Computed values

When Rb2SrNpTe4 (P2/m) is calculated with r2SCAN+rVV10, the energy above the convex hull is 48 meV per atom, the energy of cohesion is 3.75 eV/atom, the ρ_calc is 5.28 g cm⁻³ and the formation enthalpy with spin-orbit coupling is -1.443 eV/atom.

When In5Ir2Ti4 (P2/m) is calculated with DFT (r2SCAN), the V/N is 18.9 Å³/atom.

When Bi2AlS4Cl (C2/m) is calculated with r2SCAN+rVV10 shifted to the HSE06 gap, the static refractive index n(0) is 2.89, the ε∞ is 8.35, the real refractive index (589 nm) is 3.16, the double refraction at long wavelengths is 0.183, the Δn(589 nm) is 0.217 and the direct absorption onset at α = 1 μm⁻¹ is 2.84 eV.

When ZnIn14Ga (Cmmm) is calculated with DFT (r2SCAN), the Zn-site Vzz is 1.30 ×10²¹ V/m², the EFG asymmetry parameter η at the Zn site is 0.06, the Zn NQCC (absolute value) is 3.82 MHz, the highest Zn NQR frequency is 1.15 MHz, the Ga-site Vzz is 1.39 ×10²¹ V/m² and the EFG asymmetry parameter η at the Ga site is 0.16.

When FeSrF5 (C2/c) is calculated with r2SCAN+U, the pressure derivative of the band gap is -2.6 meV/GPa, the calculated slope of Eg versus the natural logarithm of volume is 0.17 eV, the calculated slope of the minimum direct gap vs. ln(V/V0) is 0.17 eV, the d ln M/d ln V is 0.02 and the bulk modulus is 66.7 GPa.

When Zn2AuCu (Pmmn) is calculated with DFT (r2SCAN), the n(Cu 3d) per atom summed over filled states is 9.8, the copper 3d band centre (filled states only, Fermi level at zero) is -3.12 eV, the n(Au 5d) per atom summed over filled states is 9.8, the gold 5d band centre (filled states only, Fermi level at zero) is -5.47 eV, the n(Zn 3d) per atom summed over filled states is 10 and the zinc 3d band centre (filled states only, Fermi level at zero) is -7.87 eV.

We ran DFT (r2SCAN) on Zr6SiTe2 (P-62m) and found that its ρ_calc is 7.11 g cm⁻³.

When AlZn4Pt3Sr2 (P-4m2) is calculated with DFT (r2SCAN), the unscreened Drude ħω_p is 4.56 eV, the unscreened plasma energy (minimum over polarisation directions) is 3.36 eV, the lowest-energy plasmon is 12.06 eV, the LSPR quality factor −ε′/ε″ (λ = 633 nm) is 0.66, the solar-weighted absorptance of an optically thick sample is 34 % and the visible light transmittance of a 10 nm film is 32 %.

We ran DFT (r2SCAN) on FeCo2Pd6 (C2/m) and found that its D(EF) is 0.63 per eV per atom.

We ran r2SCAN+rVV10 on La4AgTe2Se (P2/m) and found that its mean atoms-in-molecules (AIM) basin volume for Ag is 37.0 Å^3, its mean atoms-in-molecules (AIM) basin volume for La is 24.7 Å^3, its mean atoms-in-molecules (AIM) basin volume for Te is 41.7 Å^3 and its mean atoms-in-molecules (AIM) basin volume for Se is 34.0 Å^3.

When CdLaKBr6 (P-31c) is calculated with r2SCAN+rVV10, the average Bader charge of K is 0.86 e, the average Bader charge of La is 2.03 e, the average Bader charge of Cd is 1.11 e and the average Bader charge of Br is -0.67 e.

When In5CoGd (P4/mmm) is calculated with DFT (r2SCAN), the n(Gd 5d) per atom summed over filled states is 2.5, the gadolinium 5d band centre (filled states only, Fermi level at zero) is -2.46 eV, the n(Gd 4f) per atom summed over filled states is 7.0, the gadolinium 4f band centre (filled states only, Fermi level at zero) is -5.60 eV, the n(Co 3d) per atom summed over filled states is 8.0 and the cobalt 3d band centre (filled states only, Fermi level at zero) is -1.37 eV.

We ran DFT (r2SCAN) on Pt3NaB (P6/mmm) and found that its interband ε2 at 0.5 eV is 43, its interband ε2 at 0.75 eV is 48, its interband ε2 at 1 eV is 33, its interband ε2 at 1.25 eV is 24, its interband ε2 at 1.5 eV is 27 and its interband ε2 at 2 eV is 16.

When InTa3C2 (P6_3/mmc) is calculated with DFT (r2SCAN), the closest Ta–C contact distance is 2.19 angstrom and the closest Ta–In contact distance is 3.02 angstrom.

We ran DFT (r2SCAN) on In2Zn3O6 (P2_1/m) and found that its average Bader charge of Zn is 1.31 e, its average Bader charge of In is 1.91 e and its average Bader charge of O is -1.29 e.

We ran DFT (r2SCAN) on Fe2Rh5Zn (I4/mmm) and found that its calculated E_gap is 0.00 eV.

When AgCuCs4P2 (C2/m) is calculated with r2SCAN+rVV10, the closest Cu–P contact distance is 2.23 angstrom, the closest Ag–P contact distance is 2.43 angstrom and the closest Cs–Ag contact distance is 3.61 angstrom.

We ran DFT (r2SCAN) on Zn3Ag2Zr (P4/mmm) and found that its bulk modulus B0 is 107 GPa.

When SmCeN2 (R-3m) is calculated with DFT (r2SCAN), the D(EF) is 0.52 per eV per atom.

When Pb2NaKF6 (P2_1/c) is calculated with DFT (r2SCAN), the energy above the convex hull is 29 meV per atom, the energy of cohesion is 3.97 eV/atom, the ρ_calc is 5.65 g cm⁻³ and the formation enthalpy with spin-orbit coupling is -2.614 eV/atom.

We ran DFT (r2SCAN) on BaCuZnGa2 (I-4m2) and found that its elastic shear modulus is 20.2 GPa, its modulus of elasticity is 53.9 GPa, its Poisson's ratio (μ) is 0.33, its ρ_calc is 6.33 g cm⁻³, its bulk modulus is 52.7 GPa and its AU is 1.6.

We ran DFT (r2SCAN) on Zn6Nb2Hf (R-3m) and found that its Nb NQCC (absolute value) is 146 MHz, its highest Nb NQR frequency is 24.3 MHz, its Zn-site Vzz is 4.10 ×10²¹ V/m², its EFG asymmetry parameter η at the Zn site is 0.14, its Zn NQCC (absolute value) is 12.1 MHz and its highest Zn NQR frequency is 3.61 MHz.

When InTcPu2 (P4/mmm) is calculated with DFT (r2SCAN), the n(In 5s) per atom summed over filled states is 1.0, the indium 5s band centre (filled states only, Fermi level at zero) is -5.32 eV, the n(In 5p) per atom summed over filled states is 1.7 and the indium 5p band centre (filled states only, Fermi level at zero) is -2.21 eV.

When C10H20N2NiS4 (P2_1/c) is calculated with r2SCAN + SOC, the valence-band spin-splitting energy is 0.00 meV, the valence-band linear Rashba/Dresselhaus spin-splitting coefficient is 0.00 eV Å, the spin-orbit-induced spin splitting in the conduction band is 0.00 meV and the conduction band spin splitting parameter αc is 0.00 eV Å.